Q: What does RPBE give for interstitial oxygen impurity in an asymmetric Σ75 coincidence boundary of fcc rhodium, (3 $\bar{4}$ 0)/(2 $\bar{1}$1 10), 52.2° (site 84 of 164, sorted from most to least stable with an ML potential, 0.92 solute atoms nm⁻²) (remark: not checked against measurements)?
A: The E$_{seg}$ relative to the most stable site in bulk Rh (negative if bound) is -0.64 eV.

Q: What does r2SCAN-D4//PBE0-D3(BJ) give for the gas-phase reaction SiHCl3 → SiCl3 + H (remark: not checked against measurements)?
A: The ΔH$_{rxn}$ at 298 K is 363.4 kJ mol⁻¹.

Q: What does HSE06 ΔSCF give for a Ga atom (bonded to 4 O at 1.82 to 1.95 Å; 2.5 Å from the defect's centre; 5.1 Å into the amorphous InGa3Zn2O8 from the interface) at an O vacancy (charge +2; 4.1 Å into the amorphous InGa3Zn2O8 from the interface) in a stack of amorphous HfO2 on amorphous InGa3Zn2O8 (remark: atoms' shifts narrowly missed their lab check; one small model of the interface; includes a wider rearrangement of the stack; atoms move off their sites)?
A: The E$_B$ − ⟨E$_B$⟩ for Ga 2p (average taken inside the amorphous InGa$_3$Zn$_2$O$_8$ without the defect) is 0.86 eV.

Q: What does PBEsol ΔSCF on r2SCAN+rVV10 geometries give for a Si atom (bonded to F and 3 C) of intact adsorbed SiMe3F on bare NiAl(110) (coverage 1.08 per nm²) (remark: its lab check passed, but had no case like this; the hole is probably overscreened in this small cell)?
A: The E$_B$(Si 2p3/2) (E$_F$ = 0, calibrated to one experimental line) is 102.05 eV.

Q: What does rev-vdW-DF2//r2SCAN+rVV10 give for the reaction SiH2Cl* → SiH2* + Cl* (decomposition of an adsorbed fragment; the group's Cl moves to a surface Si atom that is three or more bonds from its site, and its Si atom bonds to a surface Si atom that is two bonds from its site) at the two atoms of one dimer (Si-SiH2Cl and Si-Cl) on otherwise clean Si(001)-2×1, strained by +3.0% in its plane (2.51 nm² cell) (remark: r2SCAN+rVV10 missed its lab check on barriers; a bare dimer is flat rather than buckled in some state; on this stretched face a flat dimer may be lower; the path was followed in a higher electronic state)?
A: The E$_a$ (relative to an intermediate) is 0.73 eV and the overall barrier height, largest energy difference between any state and a later, higher one is 0.73 eV.

Q: What does r2SCAN-D4//ωB97X-D3(BJ) give for the gas-phase formation of Al(SiH$_3$)(CH$_3$)$_2$ and SiH$_3$Cl from Al(CH$_3$)$_2$Cl and Si$_2$H$_6$ by silylation (remark: not checked against measurements)?
A: The 298 K activation enthalpy for the singlet channel measured from the separated-reactant asymptote is 128.8 kJ mol⁻¹.

Task: estimate the transition-state theory on r2SCAN+rVV10 result for the reaction P-O + H2O → P-OH + H-O of one molecule with one P-O bond in phosphosilicate glass with one P to eight Si (modelled as Si32P4O74) (at one 1.54 Å bond picked as typical, with the attacked P bonded to 4 O, and the leaving O to 1 P and 1 Si at an angle of 157° to the bond) (remark: not checked against measurements; the glass is a bond-switching model; other bonds change too; the highest of 2 saddles; the H passes by way of another atom; includes the molecule's move from another atom, where it may react more easily; a higher saddle may lie on the way; no tunnelling or back reaction).
Answer: pre-exponential factor including the ZPE term at 25 °C (log10 of the value in s⁻¹) 15.2, log10(k/s⁻¹) at 400 °C, with the molecule already next to the bond 6.3, pre-exponential factor including the ZPE term at 400 °C (log10 of the value in s⁻¹) 14.3, log10(k/s⁻¹) at 900 °C, with the molecule already next to the bond 9.5 and pre-exponential factor including the ZPE term at 900 °C (log10 of the value in s⁻¹) 14.1

Task: estimate the HSE06 on r2SCAN geometries result for a Ga atom (neighbours O at 1.85, 1.85 and 1.95 Å; nearest metal Ga at 3.12 Å; 1.79 Å from the defect) with the most spin in its sphere at an O vacancy (charge +1; the missing O was bonded to 2 Ga and 1 Zn; nearest metals Ga at 1.8 Å, Zn at 2.4 Å, Ga at 3.0 Å, Ga at 3.1 Å and Ga at 3.2 Å) in amorphous Ga-Zn mixed oxide with a molar Ga-to-Zn ratio of 2:1 (remark: not checked against measurements; a learned potential made the glass; this method's Ga and In couplings were 30 to 70% too small in two measured radicals; the isotropic part lacks core polarization; this form is never the stable one in HSE06).
Answer: isotropic component of the ⁶⁹Ga hyperfine coupling tensor 3450 MHz, principal value of A(⁶⁹Ga) with the smallest magnitude 3365 MHz, intermediate-magnitude ⁶⁹Ga A-tensor principal component 3366 MHz and largest-magnitude principal value of the ⁶⁹Ga hyperfine tensor 3618 MHz